Calculated properties

Crystal, Symmetry, Method, Heat of formation [eV atom⁻¹]
Eu(NH3)2Cl2, "C2/m, monoclinic", r2SCAN+rVV10, -1.0
IrCu2Zn, P4/mmm, DFT (r2SCAN), -0.1
Cs3LiPu2Br9, "P-3m1, trigonal", r2SCAN+rVV10, -2.0
Mg8PtIn5, I-4m2, DFT (r2SCAN), -0.2
BaNi2Ga2, "P21/c, monoclinic", DFT (r2SCAN), -0.4
Zr6MnBi2, P-62m, DFT (r2SCAN), -0.3
Ti2Ru5GeB2, "P4/mbm, tetragonal", DFT (r2SCAN), -0.6
EuZn2Sn2, "P4/nmm, tetragonal", DFT (r2SCAN), -0.4
Tl3Ga9O2S13, "P-6, hexagonal", DFT (r2SCAN), -1.0
La2AgAu3, "Fmmm, orthorhombic", DFT (r2SCAN), -0.8
C5H7BrO2, "P212121, orthorhombic", r2SCAN+rVV10, -0.3
CoP4O12, P-1, r2SCAN+U, -2.0
Cu2AgAu2Zn2, "C2/m, monoclinic", DFT (r2SCAN), -0.1
TiNiZnIn, "F-43m, cubic", DFT (r2SCAN), -0.2
Ti2ZnN, Cmcm, DFT (r2SCAN), -1.2
LaNi3Ga2, "P6/mmm, hexagonal", DFT (r2SCAN), -0.5
CaRhGe, "P21/c, monoclinic", DFT (r2SCAN), -0.8
Ca3NiSi2, Pnma, DFT (r2SCAN), -0.5
ZrTa2Nb, "P4/mmm, tetragonal", DFT (r2SCAN), 0.1
MgMn6SiO12, "I41/acd, tetragonal", r2SCAN+U, -2.3
Sc3Os2Al, P4/mmm, DFT (r2SCAN), -0.5
Sr2Ni3F10, "C2/m, monoclinic", r2SCAN+U, -3.1
Ac2NiScO6, "C2/m, monoclinic", r2SCAN+U, -3.2
Ca2AgBiSe4, "P2/m, monoclinic", r2SCAN+rVV10, -1.3